First-principles data

β-Ca2SiO4 (space group P2_1/c, #14), site: Ca1 by r2SCAN+U ΔSCF, scaled to measurement → estimated energy of Eu²⁺'s lowest 4f-5d absorption 3.00 eV
Ba2Sr(BO3)2 (space group C2/m, #12) by r2SCAN+U ΔSCF, scaled to measurement → estimated energy of Eu²⁺'s lowest 4f-5d absorption 2.19 eV
CaO2 (space group I4/mmm) by r2SCAN+U ΔSCF, scaled to measurement → estimated energy of Eu²⁺'s lowest 4f-5d absorption 2.20 eV